We ran r2SCAN+rVV10 on polar orthorhombic (Pca21) ZrO2 with Ca on 3.12% of the cation sites and Ta on 6.25% of the cation sites (stress-free, one quasi-random Zr29Ta2CaO64 cell, lowest unconstrained path found for polarization reversal in 32 formula units) and found that its V/N$_{cation}$ at the transition state is 33.95 Å³ and its theoretical band-gap energy (at the transition state) is 4.33 eV. When the reaction Al(CH3)F* → Al(CH3)* + F* on Al/Rh-terminated RhAl(110) is calculated with harmonic transition-state theory on rev-vdW-DF2 (remark: this method missed its lab check on barriers), the log₁₀ of the forward rate constant k$_{f}$ (s⁻¹) at 200 °C is 5.1, the log₁₀ of the forward rate constant k$_{f}$ (s⁻¹) at 300 °C is 6.6, the log₁₀ of the forward rate constant k$_{f}$ (s⁻¹) at 400 °C is 7.6 and the log10 of the reverse rate constant in s⁻¹ at 300 °C, per site at unit coverages is 11.5. When the α-PbO$_{2}$-type polymorph of TiO$_{2}$ with 2 substitutional Lu (Ti site) and 1 O vacancy per 12 TiO$_{2}$ units (lowest arrangement found, stress-free, space group P1) is calculated with HSE06 on r2SCAN+rVV10 geometries (remark: not checked against measurements; the α-PbO2-type cell is partly reconstructed; the α-PbO2-type cell's phonons weren't tested; 4f levels left out), the theoretical band-gap energy is 4.32 eV. When a sulfur–nitrogen defect pair (S$_\text{Si}$–N$_\text{i}$) in diamond cubic Si (charge +1, atom: N with 3 Si at 1.71 to 1.76 Å, part of the defect) is calculated with HSE06 ΔSCF on r2SCAN geometries (remark: such values missed their lab check; one k-point can split like atoms by about 0.3 eV), the N 1s XPS chemical shift vs. N on the Si site (q = -1) is -0.22 eV.